## (101) surface of α-cristobalite SiO₂ with a single-silanol density of 4.9 nm⁻², O atom (in C6H18N3O3Zr; bonded to 2 O; accepting an H bond from O) of the adsorbed product of the step O-Zr(NMe2)3* + O3 → O-Zr(NMe2)2(NMeCH2-OOOH)* (earlier: Zr(NMe2)4 binds at O-H and loses NMe2 as HNMe2), adsorbate coverage of 0.61 per nm²
r²SCAN ΔSCF on r²SCAN+rVV10 geometries results
remark: not checked against measurements; the product may have lower forms
initial-state part of the O 1s shift (relative to O bonded to 2 O in gaseous O3): -4.28 eV